First-principles data

TaTiW2 (space group No. 225)
functional: vdW-DF2
heat of formation: -0.02 eV/atom

SrZnSi (space group No. 62)
functional: LDA
remark: doubtful: it includes the strain energy of another functional's geometry
heat of formation: -0.43 eV/atom

La4PtZn2Pd (space group No. 25)
functional: r²SCAN
heat of formation: -0.67 eV/atom

Sn3Cd3Se5Te (space group No. 156)
functional: MACE-MPA-0 (machine-learned potential)
heat of formation: -0.43 eV/atom